Simulation summary

compound & system & theory & remark & lowest-energy charge state with the Fermi level at the Si0.75Ge0.25 valence band edge [e] & q (E_F at Si0.75Ge0.25 CBM) [e] \\
\hline
interstitial H near the interface of pseudomorphic Si on Si0.75Ge0.25(001) & 4.1 Å into Si from interface 1, 2 Si bonds at q = +1, 1 Si bonds at q = -1 & HSE06 & one site in one model; shallow levels aren't counted & 1 & -1 \\